First-principles data

| Crystal | Symmetry | Method | Remark | Result |
|---|---|---|---|---|
| film of I41/a CaWO4 (001) on Pnma BaCO3 (101) | - | r2SCAN+rVV10 | - | separation work 0.762 J/m^2; shortest film–substrate distance 2.39 Å; dipole potential step across the interface 1.93 eV |
| Tl (0001)/ML HfS2 junction | - | r2SCAN+rVV10 with HSE06 band edges | this method failed a lab check: a barrier's change between two contacts, against spectra | Schottky barrier to the conduction band 0.239 eV; Schottky barrier to the valence band 1.81 eV |
| Ba6Ga2O8(O2) | I4/m | r²SCAN | - | formation enthalpy -2.55 eV per atom |
| MoTeS on PdSe2 | - | r2SCAN+rVV10 with HSE06 band edges | - | CBO (MoTeS relative to PdSe2) -0.963 eV |
| film of Im-3m Li (110) on C2/c Ta6S (100) | - | r2SCAN+rVV10 | - | separation work 1.91 J/m^2; shortest film–substrate distance 2.30 Å; Φ(Li) − Φ(Ta6S) -0.665 eV |
| Pd (111) on X2 oxyorthosilicate-structured Y2SiO5 (001) | - | r2SCAN+rVV10 | - | film–substrate separation 2.16 Å |
| film of Fm-3m PbS (100) on Fm-3m CaS (100) | - | r2SCAN+rVV10 | - | separation work 0.973 J/m^2; shortest film–substrate distance 2.83 Å; dipole potential step across the interface 0.270 eV |
| K (110) on Al-terminated 211 MAX-structured Ti2AlC (0001) | - | r2SCAN+rVV10 | - | ideal work of separation (W_sep) 0.690 J/m^2; work of adhesion W_ad (at most 2γ_metal) 0.265 J/m^2; Young–Dupré contact angle 0 °; film–substrate separation 3.11 Å |
| film of Fm-3m CaF2 (111) on Pnma YF3 (101) | - | r2SCAN+rVV10 | - | separation work 0.874 J/m^2; shortest film–substrate distance 2.21 Å; dipole potential step across the interface -0.595 eV |
| HfMnGe | P-62m | r²SCAN | - | formation enthalpy -0.63 eV per atom |
| film of P6/mmm YSi2 (10-10) on P-4m2 AlInAs2 (112) [zincblende (110)], lattice match 2 | - | r2SCAN+rVV10 | this method failed a lab check: work of separation | separation work 0.884 J/m^2 |
| ThSi2 | P6/mmm | r²SCAN | - | K_0 114 GPa |
| film of I4/m Hf5Te4 (110) on P3121 Te (10-10) | - | r2SCAN+rVV10 | this method failed a lab check: work of separation | separation work 1.03 J/m^2 |
| film of Cmcm AgCuS (010) on Fd-3m Si (110) | - | r2SCAN+rVV10 | - | separation work 1.91 J/m^2; shortest film–substrate distance 2.14 Å; dipole potential step across the interface 0.262 eV |
| AlxGa1−xN (x = 0.5625)/GaN interface, (0001) orientation, at the in-plane lattice constant of GaN | - | HSE06+SOC | - | CBO (GaN relative to Al0.5625Ga0.4375N) -0.648 eV; calculated E_g(Al0.5625Ga0.4375N) 4.22 eV; calculated E_g(GaN) 3.22 eV |
| Ta (110)/ML PbI2 junction | - | r2SCAN+rVV10 with HSE06 band edges | the sheet didn't stay whole; this method failed a lab check: a barrier's change between two contacts, against spectra | Schottky barrier to the valence band 1.63 eV |